Computed values

reduced-density amorphous InGaZnO4 (ρ = 5.24 g cm⁻³), Zn atom (bonded to 4 O at 1.91 to 2.22 Å), no defects, quench #6 by r²SCAN (remark: such values missed their lab check; a learned potential made the glass) => ⁶⁷Zn NQCC (C_Q) 26.5 MHz, EFG asymmetry parameter η 0.44